Computed values

crystal	space group	functional	absorptive part ε_2 of the interband dielectric function averaged from 800 to 2500 nm
ThCr2Si2-type SmCo2P2	-	r2SCAN	21
hexagonal Sc3PtAl3Si2	P-62m, No. 189	r2SCAN	19
Sc2Rh2Ga	Immm	r2SCAN	29
Hf3Bi2Te2	C2/m	r2SCAN+rVV10	15
cubic Rh3VS4	P-43m, No. 215	r2SCAN	24
monoclinic NiRu3P4	Pm, No. 6	r2SCAN	21
cubic NdTl	Pm-3m, No. 221	r2SCAN	40
Ba3IrZn	P21/m	r2SCAN+rVV10	24
tetragonal La2Cu4ZnSi3	P-4m2, No. 115	r2SCAN	29
CaFeB	P4/nmm	r2SCAN+rVV10	21
TaNbIr2	P4/mmm	r2SCAN	15
orthorhombic LaRuSn	Pnma, No. 62	r2SCAN	23